DFT results

crystal & symmetry & method & MCA constant K from self-consistent r2SCAN calculations [MJ/m³] & E_MCA per magnetic atom (self-consistent r2SCAN+SOC) [meV] \\
\hline
L12 Mn3Rh & Pm-3m & r2SCAN with spin-orbit coupling, self-consistent & 1.50 & 0.175 \\
MAB phase Mn2AlB2 & Cmmm & r2SCAN with spin-orbit coupling, self-consistent & 0.19 & 0.028 \\
polar lithium osmate & - & r2SCAN with spin-orbit coupling, self-consistent & 7.02 & 2.143 \\
Ba2FeOsO6 (barium iron osmium oxide) & Fm-3m, #225 & r2SCAN with spin-orbit coupling, self-consistent & 7.50 & 3.049 \\